Computed values

## Er₂GeCl₂ in P3̄m1
r2SCAN+rVV10 results
remark: 4f levels left out
computed band gap: 0.16 eV

## Rb₂BaPu₃O₁₂ in P1̄
r2SCAN+U results
computed band gap: 1.54 eV